Calculated properties

Ba₂CeGeO₆ in Fm3̄m | HSE06 | strength of the strongest infrared line in HSE06 4237 km/mol per formula unit | strength per volume of all the infrared lines in HSE06 76.49 km/mol per Å³ | share of the strongest infrared line in the strength of all, in HSE06 39 % | highest vibration at Γ, without the longitudinal shift, in HSE06 749 cm⁻¹
Rb₂TiO₃ in Cmce | HSE06 | strength of the strongest infrared line in HSE06 1127 km/mol per formula unit | strength per volume of all the infrared lines in HSE06 30.39 km/mol per Å³ | share of the strongest infrared line in the strength of all, in HSE06 31 % | highest vibration at Γ, without the longitudinal shift, in HSE06 868 cm⁻¹
Li₄MoO₅ in P1̄ | HSE06 | strength of the strongest infrared line in HSE06 785 km/mol per formula unit | strength per volume of all the infrared lines in HSE06 96.60 km/mol per Å³ | share of the strongest infrared line in the strength of all, in HSE06 9 % | highest vibration at Γ, without the longitudinal shift, in HSE06 852 cm⁻¹
In7Sb3Te6 in F222 | HSE06 | strength of the strongest infrared line in HSE06 304 km/mol per formula unit | strength per volume of all the infrared lines in HSE06 3.67 km/mol per Å³ | share of the strongest infrared line in the strength of all, in HSE06 14 % | highest vibration at Γ, without the longitudinal shift, in HSE06 190 cm⁻¹